Computed values

Compound  Case  Method  Remark  Result
free-standing (110) slab of tetragonal (P42/nmc) Hf0.5Zr0.5O2 with 6 cation layers  2 NH3 adsorbed on each side of the slab per 26 Å² cell, Hf and Zr on alternating planes, indexed to a 3.6 × 3.6 × 5.2 Å bulk cell  one-shot HSE06 on r²SCAN+rVV10 orbitals and geometries  not checked against measurements; the bare film is only metastable; it may have no barrier to the lower form; only metastable  average adsorption energy E_ads per NH3 molecule, referenced to the clean slab (negative if favourable) -0.633 eV
a free-standing (010) film of 2 cation layers cut from polar orthorhombic (Pca21) ZrO2  polar axis c, with 2 H2O taken up on each face per 27 Å² cell  r²SCAN+rVV10  this method missed its lab check; the bare film is only metastable  average adsorption energy E_ads per H2O molecule, referenced to the clean slab (negative if favourable) -1.716 eV